compound; symmetry; case; functional; remark; theoretical band gap [eV]
ordered Hg0.5Cd0.5S; No. 115; -; HSE06; -; 1.2
NaAlTe2; No. 140; -; HSE06; -; 2.1
Rb2Li14Pb3O14; No. 71; -; HSE06; -; 3.4
Nb4Pd5Sn5; I-4; -; HSE06; -; 0.9
HSi2O3Br; No. 146; -; HSE06; -; 7.2
Rb2AgTmCl6; No. 225; -; r2SCAN+rVV10; 4f levels left out; 4.2
CsLa2CuS4; No. 12; -; HSE06; -; 2.7
CaLaAg2; No. 225; -; r²SCAN; -; 0.0
Ca2Y2S5; C2/m; -; GGA-PBE; -; 2.1
C2S4F2; No. 2; -; r2SCAN+D4; -; 1.0
NaCu3S3; No. 156; NM calculation; r²SCAN; -; 0.0
SrCrMoO7; No. 39; -; r²SCAN; -; 2.8